Calculated properties

According to SevenNet-0 (machine-learned potential), RhIrNb2 (P4/mmm, #123) (remark: without LO-TO splitting) has an ω_max(Γ) of 176 cm^-1. According to DFT (PBEsol), ordered PbS0.25Se0.5Te0.25 (P2/m, #10) (+1.6% biaxial strain in the (001) plane, other dimensions held) (remark: without LO-TO splitting) has an ω_max(Γ) of 156 cm^-1. According to hybrid DFT (HSE06), MoZnN2 (P63/mmc, #194) (-0.75% biaxial strain in the (10-10) plane) (remark: without LO-TO splitting) has an ω_max(Γ) of 787 cm^-1. According to GFN1-xTB (tight binding), hexagonal close-packed Ru (remark: without LO-TO splitting) has an ω_max(Γ) of 196 cm^-1. According to DFT (r2SCAN), ZrMnO3 (R-3, #148) (remark: without LO-TO splitting) has an ω_max(Γ) of 631 cm^-1. At the MACE-MPA-0 (machine-learned potential) level, Zn2SiO4 phase II (remark: without LO-TO splitting) shows an ω_max(Γ) of 852 cm^-1. According to vdW-DF3-opt1, Kr (P63/mmc) (at 3 GPa) (remark: without LO-TO splitting) has an ω_max(Γ) of 110 cm^-1. According to r2SCAN+rVV10, In2SnS2Te2 (R3m, #160) (remark: without LO-TO splitting) has an ω_max(Γ) of 225 cm^-1. At the DFT (PBEsol) level, AgCu3 (P-6m2, #187) (remark: without LO-TO splitting) shows an ω_max(Γ) of 244 cm^-1. According to DFT (r2SCAN), BiMgRbBr6 (P312, #149) (on the lattice of CsMgBiBr6) (remark: without LO-TO splitting) has an ω_max(Γ) of 229 cm^-1. According to DFT (r2SCAN), Al2Sr3As4 (C2/c, #15) (remark: without LO-TO splitting) has an ω_max(Γ) of 346 cm^-1. At the MACE-MPA-0 (machine-learned potential) level, SnCoMn2 (F-43m, #216) (+2.4% uniaxial strain along [111], other dimensions held) (remark: without LO-TO splitting) shows an ω_max(Γ) of 200 cm^-1.